First-principles data

compound	symmetry	method	formation energy from the elements [eV/atom]
Ca₂BN₂(N₃)	C2/m	HSE06	-0.70